Simulation summary

Calculations on the calcium-magnesium pair (CaAl–MgAl) in wurtzite AlN (charge-state-specific ground-state geometry) with DD-r2SCAN (remark: the spin is unsure; not checked against measurements) yield a relaxation volume in charge state +1 with the Fermi level at the valence band maximum of 16.9 Å3, a relaxation volume for q = +1, EF at the CBM of 23.9 Å3, a sensitivity of the defect formation energy to biaxial tensile strain in the (001) plane, charge state +1, electron chemical potential at the VBM of -331 meV/% and a formation energy change per unit tensile strain under [100] uniaxial stress, q = +1, EF at the valence band maximum of -118 meV/%.
Calculations on the gas-phase oxidative addition Rh(EtCp) + CH4 → RhH(EtCp)(CH3) with CCSD(T)//ωB97X-D3(BJ) (remark: the same calculation in ωB97M-V missed its lab check on activation energies; its basis overbinds saddles with such heavy atoms, so the barrier is probably too low) yield a 298 K enthalpy of the transition structure for elementary step 2 of 2 on the singlet PES relative to infinitely separated reactants of -25.0 kJ/mol.
With r2SCAN+rVV10, we obtain for the reaction Ti(NMe2)4 → Ti(NMe2)3* + NMe2* (dissociative adsorption) on bare InAs(110) (1.57 nm² cell) a ZPE shift of the initial-state adsorption energy (before reaction) of 0.02 eV and a change in zero-point energy from the separated reactants to the product of 0.00 eV.
With PBE0-D3(BJ), we obtain for the gas-phase reaction InH2(SiH3) → InH + SiH4 (remark: not checked against measurements) a ΔS‡ (298 K, 1 bar), one step of -20 J/(mol K).
With r2SCAN+rVV10, we obtain for the band of the skeletal bend at C bonded to O, two Ru and W (mixed with the skeletal bend at Ru bonded to C, O and 9 Ru; the 3rd highest in wavenumber of 3 such; one mode per cell) at the reacting site before the step W(CO)5* → W(CO)4* + CO* (earlier: W(CO)6 dissociates at its bond to CO) on uncovered (0001) face of ruthenium (in-plane cell area of 1.0 nm²) a relative weight of the specified vibration in the band of 22 %.
Calculations on the reaction O-H* + SiMe4 → O-SiMe3* + CH4 (first ligand exchange) on α-cristobalite SiO2(101) surface with 4.9 single silanol groups/nm² (in-plane supercell area of 1.63 nm²) with RPBE//r2SCAN+rVV10 (remark: r2SCAN+rVV10 missed its lab check on barriers) yield an E(TS) − E(adsorbed reactants) of 2.07 eV, a saddle-point energy relative to the reactant asymptote of 2.30 eV, an activation barrier for the reverse reaction, starting from the adsorbed products of 3.20 eV and an overall kinetic barrier (largest E_later − E_earlier over all pairs of states, counting desorption) of 2.30 eV.
Calculations on the reaction AlCl3* → AlCl2* + Cl* on Al-terminated γ-TiAl(110) precovered with 6.6 I per nm² (1.37 nm² cell) with harmonic transition-state theory on rev-vdW-DF2 (remark: this method missed its lab check on clean surfaces' barriers; the barrier may be far too high, as the path may not begin at the reactant's lowest pose; the surface itself rearranges; may include a further rebuilding of the surface; any barrier to entering the layer is left out; may be too fast, as any rise to the separated fragments isn't counted) yield a common logarithm of the reaction probability per surface collision from the gas phase at 300 °C, layer blocking not included of -5.6.
With HSE06//r2SCAN+rVV10, we obtain for a single sodium adatom on the fluorine-terminated (111) surface of silicon (one fluorine atom per top-layer atom) (remark: the same calculation in r2SCAN+rVV10 missed its lab check on barriers; the program warned about an electronic state; may depend on the cell and k-mesh; an idealized termination) a lowest hopping diffusion barrier of 0.185 eV.
Calculations on the reaction Al(N(CH3)2)3* + RuCl4* → Al(N(CH3)2)3Cl* + RuCl3* on Al/Ru-terminated RuAl(110) with harmonic transition-state theory on rev-vdW-DF2 (remark: this method missed its lab check on barriers; further bonds break past the saddle) yield a log10 k_fwd (s⁻¹ per site, unit coverages) at 200 °C of 2.1, a log10 k_fwd (s⁻¹ per site, unit coverages) at 300 °C of 4.2, a log10 k_fwd (s⁻¹ per site, unit coverages) at 400 °C of 5.6 and a common logarithm of the rate constant of the back reaction in s⁻¹ per site, at 300 °C and unit coverages of 9.7.
With r2SCAN+rVV10, we obtain for the etch step *AlBr2 + HBr(g) → *AlBr2-Br + H (on 1 Br) (HBr splitting its H-Br bond; once the site has reacted with 2 HBr) on bare a-Al2O3 (one Al whose initial neighbour distances are O 1.70, O 1.78, O 1.83, Br 2.29 Å, in a 1.11 nm² cell) (remark: one patch of a glass that a learned potential made; the product is barely a minimum; the reference surface relaxed to a lower form; the site starts with other ligands than the equation's; charges from the smooth valence density) a Bader charge summed over all atoms from the incoming gas in the adsorbed-product configuration of -0.39 e.
Calculations on heavily silicon-doped GaP (F-43m, 1.5×10²¹ dopant atoms/cm³ on 6.25% of the gallium sites) (neutral dopants arranged periodically, fixed undoped r2SCAN cell, without spin-orbit interaction) with LAK on r2SCAN geometries (remark: not checked against measurements; the sampled k-points may miss some valleys) yield an electron Fermi energy referenced to the conduction band edge of 0.276 eV.
Calculations on polar orthorhombic (Pca21) HfO2 with La on 6.25% of the cation sites and compensating vacancies on 1.56% of the O sites (biaxially strained (-2%) (001) film, single Hf30La2O63 SQS, coherent polarization reversal by exchange of the polar and nonpolar spacer layers) with DFT-PBEsol (remark: the same calculation in r2SCAN+rVV10 missed its lab check; real films switch at far lower fields) yield an intrinsic coercive field from the maximum slope of the switching path, forward of 14.4 MV/cm and an intrinsic Ec from the steepest slope of the path (backward) of 6.5 MV/cm.